Calculated properties

- Zr diffusion along the Σ3 (111)[1-10] symmetric tilt grain boundary in fcc Cu: DFT-PBEsol (remark: the same calculation in r2SCAN missed its lab check) energy of substitutional Zr above the most favourable Zr configuration there 0.00 eV, relative energy of the substitutional Zr–vacancy pair on Cu sites, referenced to the most stable Zr state there 0.92 eV
- gaseous MgCpCl, name: chloro(cyclopentadienyl)magnesium: G0W0@ωB97X-D3(BJ)//ωB97X-D3(BJ) (remark: not checked against measurements) ionisation energy of occupied level 8, counted from the highest, degenerate levels grouped 18.5 eV, ionisation energy of occupied level 9, counted from the highest, degenerate levels grouped 23.0 eV, ionisation energy of occupied level 10, counted from the highest, degenerate levels grouped 23.6 eV, ionisation energy of occupied level 11, counted from the highest, degenerate levels grouped 27.5 eV